Calculated properties

1. In5Bi2Te (Fmm2), neutral In vacancy (next to 4 In and 1 Te), 32-atom cell, from the pure elements: HSE06 (remark: doubtful: it includes the strain energy of another functional's geometry) ΔEf 0.28 eV
2. intermetallic W3Mo3Pt2 (#115), neutral V_Pt center (next to 8 Mo and 4 W), 32-site supercell, all Δμ = 0 relative to the elemental phases: MS1 (remark: doubtful: it includes the strain energy of another functional's geometry) ΔEf 4.72 eV
3. LaY4Se5 (lanthanum yttrium selenide) (#166), neutral V_Se center (site 3 of 3), 30-site supercell, all Δμ = 0 relative to the elemental phases: r²SCAN+SOC (remark: doubtful: it includes the strain energy of another functional's geometry) ΔEf 4.60 eV
4. SrLaIn (P63/mmc), neutral La-on-In antisite, 36-atom cell, from the pure elements: PBEsol+D3(BJ) (remark: doubtful: it includes the strain energy of another functional's geometry) ΔEf 2.38 eV